Q: What does PBEsol give for the point defect F_i in 3C-silicon carbide (F-43m) (charge state +1) (remark: from a small supercell, whose images affect the defect strongly; rough, as an atom is too loosely held to be harmonic)?
A: The on-site force constant of F (softest direction) is 1.7 eV/Å², the on-site force constant of F (intermediate direction) is 6.5 eV/Å² and the on-site force constant of F (stiffest direction) is 38.5 eV/Å².